Calculated properties

r2SCAN with a full core hole gives an O atom (neighbours Ga at 1.84 Å (which has 4 O), Ga at 1.89 Å (4 O), Zn at 1.96 Å (4 O)) in amorphous indium gallium zinc oxide with an atomic ratio of In:Ga:Zn = 1:4:1 (defect-free, quenched sample 7, 1 eV broadening, energy scale calibrated to ZnO's measured peak) (remark: not checked against measurements; a learned potential made the glass) a X-ray absorption cross-section σ at O K-edge peak 1 of 3 of 1.18 Mb, an O K-edge absorption cross section at the 2nd of 3 peaks of 1.01 Mb and an O K-edge absorption cross section at the 3rd of 3 peaks of 0.38 Mb. r2SCAN with half a core hole gives an O atom (neighbours Ga at 1.83 Å (which has 4 O), Zn at 1.91 Å (4 O), Zn at 1.97 Å (4 O); 2.53 Å from the defect) at an O vacancy (charge 0; the missing O was bonded to 2 In and 2 Zn; nearest metals In at 1.6 Å, In at 1.9 Å, Zn at 2.4 Å, Zn at 3.1 Å and Ga at 3.6 Å) in a-InGaZnO₄ at a low density of 5.53 g/cm³ (1 eV broadening, energy scale calibrated to ZnO's measured peak) (remark: not checked against measurements; a learned potential made the glass) a X-ray absorption cross-section σ at O K-edge peak 1 of 3 of 1.30 Mb, an O K-edge absorption cross section at the 2nd of 3 peaks of 0.53 Mb and an O K-edge absorption cross section at the 3rd of 3 peaks of 0.37 Mb. LAK with a full core hole on r2SCAN geometries predicts that an O atom (neighbours Ga at 1.82 Å (which has 4 O), In at 2.12 Å (6 O), In at 2.15 Å (6 O)) in amorphous ternary oxide containing indium and gallium in a mole ratio of 1 to 2 (defect-free, quenched sample 6, 1 eV broadening, energy scale calibrated to ZnO's measured peak) (remark: not checked against measurements; a learned potential made the glass) has a X-ray absorption cross-section σ at O K-edge peak 1 of 4 of 1.05 Mb, an O K-edge absorption cross section at the 2nd of 4 peaks of 0.90 Mb, an O K-edge absorption cross section at the 3rd of 4 peaks of 0.63 Mb and a σ_peak (O K-edge, peak 4 of 4) of 0.46 Mb. r2SCAN with half a core hole gives an O atom (neighbours Ga at 1.90 Å (which has 4 O), Ga at 1.93 Å (4 O), Ga at 1.98 Å (5 O); 2.38 Å from the defect) at an O vacancy (charge 0; the missing O was bonded to 3 Ga; nearest metals Ga at 1.5 Å, Ga at 1.6 Å, Ga at 2.4 Å, In at 3.4 Å and Ga at 3.4 Å) in amorphous In-Ga oxide (In:Ga = 1:1) (1 eV broadening, energy scale calibrated to ZnO's measured peak) (remark: not checked against measurements; a learned potential made the glass) an O K-edge peak absorption cross section (single peak) of 1.32 Mb. r2SCAN with half a core hole gives an O atom (neighbours Zn at 1.89 Å (which has 4 O), Zn at 1.97 Å (4 O), Zn at 1.98 Å (4 O), Zn at 2.05 Å (4 O)) in amorphous ternary oxide containing indium and zinc in a mole ratio of 1 to 5 (defect-free, quenched sample 5, 1 eV broadening, energy scale calibrated to ZnO's measured peak) (remark: not checked against measurements; a learned potential made the glass) a X-ray absorption cross-section σ at O K-edge peak 1 of 2 of 1.04 Mb and an O K-edge absorption cross section at the 2nd of 2 peaks of 1.13 Mb. r2SCAN with half a core hole predicts that an O atom (neighbours Zn at 2.02 Å (which has 5 O), Zn at 2.13 Å (5 O), In at 2.17 Å (5 O), In at 2.19 Å (5 O); 2.45 Å from the defect) at an O vacancy (charge 0; the missing O was bonded to 2 In and 3 Zn; nearest metals Zn at 2.0 Å, In at 2.0 Å, Zn at 2.1 Å, In at 2.2 Å and Zn at 2.5 Å) in amorphous ternary oxide containing indium and zinc in a mole ratio of 1 to 2 (1 eV broadening, energy scale calibrated to ZnO's measured peak) (remark: not checked against measurements; a learned potential made the glass; it may ionize in a larger cell) has a X-ray absorption cross-section σ at O K-edge peak 1 of 2 of 1.08 Mb and an O K-edge absorption cross section at the 2nd of 2 peaks of 0.89 Mb. r2SCAN with half a core hole gives an O atom (neighbours In at 2.08 Å (which has 5 O), In at 2.09 Å (5 O), Zn at 2.18 Å (5 O), In at 2.38 Å (5 O); 1.88 Å from the defect) at an O vacancy (charge +2; the missing O was bonded to 2 In and 1 Zn; nearest metals Zn at 2.3 Å, In at 2.3 Å, In at 2.5 Å, Zn at 3.0 Å and Zn at 3.1 Å) in amorphous ternary oxide containing indium and zinc in a mole ratio of 5 to 1 (1 eV broadening, energy scale calibrated to ZnO's measured peak) (remark: not checked against measurements; a learned potential made the glass) a X-ray absorption cross-section σ at O K-edge peak 1 of 3 of 1.29 Mb, an O K-edge absorption cross section at the 2nd of 3 peaks of 0.77 Mb and an O K-edge absorption cross section at the 3rd of 3 peaks of 0.62 Mb. r2SCAN with a full core hole gives an O atom (neighbours Ga at 1.82 Å (which has 4 O), Zn at 1.89 Å (3 O), Ga at 1.89 Å (4 O); 2.89 Å from the defect) at an O vacancy (charge +2; the missing O was bonded to 2 Ga and 2 Zn; nearest metals Ga at 1.9 Å, Zn at 2.2 Å, Zn at 2.3 Å, Ga at 3.3 Å and Zn at 3.6 Å) in amorphous ternary oxide containing gallium and zinc in a mole ratio of 1 to 1 (1 eV broadening, energy scale calibrated to ZnO's measured peak) (remark: not checked against measurements; a learned potential made the glass; includes a lasting rearrangement of the glass) a X-ray absorption cross-section σ at O K-edge peak 1 of 3 of 0.78 Mb, an O K-edge absorption cross section at the 2nd of 3 peaks of 0.99 Mb and an O K-edge absorption cross section at the 3rd of 3 peaks of 0.99 Mb. LAK with a full core hole on r2SCAN geometries gives the mean spectrum of 8 random O atoms in amorphous indium gallium zinc oxide with an atomic ratio of In:Ga:Zn = 3:2:1 (defect-free, quenched sample 7, 1 eV broadening, energy scale calibrated to ZnO's measured peak) (remark: not checked against measurements; a learned potential made the glass) a X-ray absorption cross-section σ at O K-edge peak 1 of 2 of 0.93 Mb and an O K-edge absorption cross section at the 2nd of 2 peaks of 0.75 Mb.